Calculated properties

Compound  Space group  Case  Method  Remark  Result  observed
intermetallic Nb<sub>2</sub>Mo<sub>3</sub>  C2/m  +2% uniaxial strain along [100]  PBEsol  -  density of states within about 0.2 eV of the Fermi level 0.555 states/eV per atom; energy relative to the unstrained cell 3.804 meV/atom; uniaxial stress, positive in tension 3.640 GPa  -
palladium antimonide (PdSb)  F-43m  -  LAK  -  density of states within about 0.2 eV of the Fermi level 0.772 states/eV per atom; mean Fermi velocity 7.710 10⁵ m/s; energy relative to the P63/mmc structure 248.9 meV/atom  -
titanium vanadium molybdenum nitride (TiVMoN<sub>3</sub>)  P3m1  at 6 GPa  r2SCAN  -  density of states within about 0.2 eV of the Fermi level 0.484 states/eV per atom  -
molybdenum rhenium selenide (MoReSe<sub>4</sub>)  -  ultrathin sheet  LDA  -  density of states within about 0.2 eV of the Fermi level 0.416 states/eV per atom  -
NiSi  Pmmn  +3.6% biaxial strain in the (010) plane  LDA  -  density of states within about 0.2 eV of the Fermi level 0.295 states/eV per atom; mean Fermi velocity 5.861 10⁵ m/s; energy relative to the unstrained cell 18.00 meV/atom; mean in-plane stress, positive in tension 5.466 GPa  -
alpha-SiZr  -  +0.75% biaxial strain in the (010) plane  optB88-vdW  -  density of states within about 0.2 eV of the Fermi level 0.275 states/eV per atom  -
vanadium oxide (V<sub>2</sub>O<sub>3</sub>)  R-3m  -0.8% biaxial strain in the (0001) plane  PBEsol  -  density of states within about 0.2 eV of the Fermi level 0.429 states/eV per atom; energy relative to the unstrained cell 2.029 meV/atom; mean in-plane stress, positive in tension -2.246 GPa  -
BrNi<sub>2</sub>P  P3m1  on the lattice of Ni2PCl  revTPSS  -  density of states within about 0.2 eV of the Fermi level 0.777 states/eV per atom; mean Fermi velocity 2.193 10⁵ m/s; spin polarisation near the Fermi level -41.23 %; largest spin moment on one atom 0.581 μB  -
niobium tungsten selenide (NbWSe<sub>4</sub>)  P-6m2  +3.6% biaxial strain in the (0001) plane  LDA  -  density of states within about 0.2 eV of the Fermi level 0.493 states/eV per atom  -
face-centered cubic Ru  -  -  PBEsol  -  density of states within about 0.2 eV of the Fermi level 1.049 states/eV per atom; mean Fermi velocity 6.948 10⁵ m/s; shear modulus (Hill average) 208.1 GPa; Young's modulus (Hill average) 518.2 GPa; elastic constant C11 523.6 GPa; elastic constant C12 246.8 GPa  Ru (P63/mmc): shear modulus 176 GPa; Ru (hcp, P63/mmc): Young's modulus 432 GPa
CHfNTi  P4/mmm  -  PBE  -  density of states within about 0.2 eV of the Fermi level 0.291 states/eV per atom; mean Fermi velocity 6.730 10⁵ m/s  -
intermetallic Ta<sub>2</sub>WMo<sub>2</sub>  I4mm  -  PBEsol  -  density of states within about 0.2 eV of the Fermi level 0.501 states/eV per atom  -
hcp Li  P6<sub>3</sub>/mmc  -  r2SCAN+D3(BJ)  -  density of states within about 0.2 eV of the Fermi level 0.449 states/eV per atom; mean Fermi velocity 8.443 10⁵ m/s  -
nickel boride (NiB)  P6<sub>3</sub>/mmc  -  WC  -  density of states within about 0.2 eV of the Fermi level 0.563 states/eV per atom; mean Fermi velocity 3.820 10⁵ m/s  -
cubic Laves phase Al<sub>2</sub>La  -  -  PBE  doubtful: the k-mesh, or the interpolation on it, may be too coarse  density of states within about 0.2 eV of the Fermi level 0.646 states/eV per atom  -
intermetallic VFe<sub>2</sub>Co  P4/mmm  -1.5% uniaxial strain along [100]  LDA  doubtful  density of states within about 0.2 eV of the Fermi level 1.063 states/eV per atom; mean Fermi velocity 2.053 10⁵ m/s; spin polarisation near the Fermi level -63.92 %; largest spin moment on one atom 1.644 μB  -
shandite-type Ni<sub>3</sub>S<sub>2</sub>Sn<sub>2</sub>  R-3m  at 10 GPa  rev-vdW-DF2  -  density of states within about 0.2 eV of the Fermi level 0.501 states/eV per atom  -
tantalum tungsten chromium phosphide (TaWCr<sub>2</sub>P<sub>4</sub>)  Amm2  -  SCAN  -  density of states within about 0.2 eV of the Fermi level 0.378 states/eV per atom  -
hafnium titanium silicide (HfTi<sub>3</sub>Si<sub>4</sub>)  Pm  -1.5% uniaxial strain along [100]  PBEsol  -  density of states within about 0.2 eV of the Fermi level 0.279 states/eV per atom; energy relative to the unstrained cell 3.161 meV/atom; uniaxial stress, positive in tension -4.412 GPa  -
InN<sub>2</sub>P  Pmmn  -  r2SCAN  -  density of states within about 0.2 eV of the Fermi level 0.130 states/eV per atom  -
TiWGe  P-62m  at 6 GPa  LDA (VWN)  -  density of states within about 0.2 eV of the Fermi level 0.876 states/eV per atom  -
Ni4Al2BiSb  Pm  -1% uniaxial strain along [001]  LDA  -  density of states within about 0.2 eV of the Fermi level 0.387 states/eV per atom; energy relative to the unstrained cell 0.491 meV/atom; uniaxial stress, positive in tension -1.003 GPa  -
tin lead silicide (Sn<sub>2</sub>PbSi<sub>5</sub>)  Pm  -  PBEsol  -  density of states within about 0.2 eV of the Fermi level 0.032 states/eV per atom  -
Ge<sub>2</sub>MgSb<sub>4</sub>Sn  Cm  -3% uniaxial strain along [010]  LDA  -  density of states within about 0.2 eV of the Fermi level 0.412 states/eV per atom; uniaxial stress, positive in tension -3.580 GPa  -
GaAl5  C2/m  -  PBEsol  -  density of states within about 0.2 eV of the Fermi level 0.402 states/eV per atom  -
cobalt nickel silicide (Co<sub>2</sub>NiSi<sub>6</sub>)  P-3m1  -  LDA  -  density of states within about 0.2 eV of the Fermi level 0.222 states/eV per atom  -
Ge-II  -  -  PBEsol+D3  -  density of states within about 0.2 eV of the Fermi level 0.396 states/eV per atom; mean Fermi velocity 13.51 10⁵ m/s  -
europium magnesium antimonide (EuMg<sub>2</sub>Sb<sub>2</sub>)  P-3m1  -  r2SCAN  doubtful  density of states within about 0.2 eV of the Fermi level 0.201 states/eV per atom; spin polarisation near the Fermi level 95.55 %  -
titanium hafnium niobium carbide (TiHf<sub>2</sub>NbC<sub>4</sub>)  C2/m  +1.6% biaxial strain in the (100) plane, other dimensions held  r2SCAN  -  density of states within about 0.2 eV of the Fermi level 0.218 states/eV per atom; energy relative to the unstrained cell 11.83 meV/atom; mean in-plane stress, positive in tension 9.866 GPa  -
tantalum niobium tungsten carbide (Ta<sub>2</sub>NbW<sub>2</sub>C<sub>5</sub>)  R-3m  at 2.5 GPa  PBE  -  density of states within about 0.2 eV of the Fermi level 0.330 states/eV per atom  -
CGeSi<sub>6</sub>  R3  -3% biaxial strain in the (0001) plane  PBE  -  density of states within about 0.2 eV of the Fermi level 0.162 states/eV per atom; energy relative to the unstrained cell 17.15 meV/atom; mean in-plane stress, positive in tension -5.585 GPa  -
GePt<sub>6</sub>Si<sub>2</sub>  P31m  +2.25% biaxial strain in the (0001) plane, other dimensions held  r2SCAN+rVV10  -  density of states within about 0.2 eV of the Fermi level 0.167 states/eV per atom; energy relative to the unstrained cell 17.51 meV/atom; mean in-plane stress, positive in tension 7.991 GPa  -